Relaxed structures from a DFT study of an ordered monolayer of the phosphonic acid C2H7O3P (R-PO(OH)2 → RPO3H* + H*, R = ethyl, H* on a surface anion) on bare monoclinic HfO2(001)

They can include metastable forms, forms that only their symmetry keeps from distorting, and reference structures, such as a clean host or a free molecule. Many lattices were held, and may come from another functional. Learned potentials proposed many of the starting structures, and made any amorphous part.

A slab (4 C, 14 H, 24 Hf, 54 O and 2 P atoms), relaxed in rev-vdW-DF2 with the first 18 atoms held:
98
Lattice="-10.179 5.1842 0 -5.0895 -5.1842 0 0 0 36" pbc="T T F"
O -11.226 -1.498 1
O -6.136 -1.498 1
O -11.226 3.686 1
O -13.978 1.035 1.263
O -8.889 1.035 1.263
O -3.799 1.035 1.263
Hf -12.462 -0.235 1.895
Hf -7.373 -0.235 1.895
Hf -2.283 -0.235 1.895
Hf -4.983 -2.785 2.099
Hf -10.072 2.399 2.099
Hf -4.983 2.399 2.099
O -8.629 -1.515 2.667
O -3.539 -1.515 2.667
O -8.629 3.67 2.667
O -6.546 -3.885 2.998
O -11.635 1.299 2.998
O -6.546 1.299 2.998
O -11.334 -1.209 3.566
O -6.235 -1.219 3.558
O -11.33 3.966 3.575
O -4.226 -3.575 4.01
O -9.327 1.618 4.021
O -4.225 1.613 4.008
Hf -7.694 -2.375 4.449
Hf -2.601 -2.384 4.47
Hf -7.698 2.808 4.457
Hf -5.421 -4.973 4.831
Hf -10.544 0.229 4.838
Hf -5.419 0.208 4.823
O -8.926 -0.976 5.241
O -3.807 -0.982 5.26
O -8.923 4.187 5.277
O -7.004 1.286 5.745
O -7.002 -3.892 5.755
O -12.118 1.29 5.767
O -11.665 -1.358 6.128
O -6.561 -1.361 6.115
O -1.457 -1.366 6.171
O -4.665 -4.24 6.703
O -9.79 0.943 6.738
O -4.659 0.931 6.694
Hf -8.12 -0.241 7.048
Hf -13.187 -0.23 7.096
Hf -2.972 -0.21 7.078
Hf -5.867 -2.813 7.469
Hf -5.887 2.347 7.454
Hf -10.932 2.399 7.569
O -9.339 -1.665 7.833
O -4.201 -1.644 7.846
O -9.294 3.543 7.931
O -7.383 -3.892 8.417
O -7.471 1.274 8.379
O -12.494 1.259 8.473
O -12.027 -1.274 8.718
O -7.028 -1.249 8.681
O -1.876 -1.199 8.792
O -5.156 1.651 9.337
O -5.058 -3.515 9.355
O -10.167 1.702 9.505
Hf -8.623 -2.341 9.713
Hf -3.48 -2.267 9.697
Hf -8.417 2.73 9.797
Hf -6.355 0.152 10.024
Hf -11.343 0.11 10.06
Hf -1.242 0.322 10.179
O -9.73 -0.912 10.506
O -4.604 -0.832 10.454
O -9.663 4.339 10.567
H -3.721 0.374 10.834
O -3.056 1.154 10.877
O -7.553 1.364 11.002
O -12.615 1.522 11.176
O -7.102 -1.632 11.254
O -12.391 -1.214 11.345
H -14.24 -0.477 11.321
O -2.091 -1.3 11.397
H -6.81 3.277 11.827
O -5.786 -3.756 11.948
H -9.936 2.06 12.173
P -12.275 2.616 12.312
P -6.47 -2.463 12.441
C -10.651 2.243 12.993
H -9.031 -1.073 13.115
O -5.445 -1.55 13.184
H -3.353 1.63 13.213
H -4.469 -1.928 13.266
O -3.119 -2.514 13.406
H -10.105 4.324 13.426
H -10.766 1.288 13.538
C -7.78 -2.785 13.637
C -10.151 3.348 13.933
C -8.55 -1.509 14.005
H -9.142 3.104 14.296
H -7.881 -0.75 14.435
H -7.281 -3.223 14.518
H -9.329 -1.739 14.748
H -10.819 3.45 14.8
